Computed values

We ran optB88-vdW on LiPN2 in I-42d (-0.5% biaxial strain in the (001) plane) and found that its hole mass (harmonic mean over directions) is 1.308 m_e, its energy relative to the unstrained cell is 0.269 meV/atom and its mean in-plane stress, positive in tension is -0.800 GPa.
We ran PBE on Ba3ZrTi2O9 in Cmmm (-0.8% uniaxial strain along [100]) (remark: doubtful) and found that its hole mass (harmonic mean over directions) is 1.247 m_e.
When AlGa2N3 in Immm is calculated with PBEsol, the hole mass (harmonic mean over directions) is 0.585 m_e.
When SnTiBa2O6 in Amm2 (under uniaxial strain of +0.8% in the [100] direction) is calculated with optB88-vdW (remark: doubtful), the hole mass (harmonic mean over directions) is 1.165 m_e.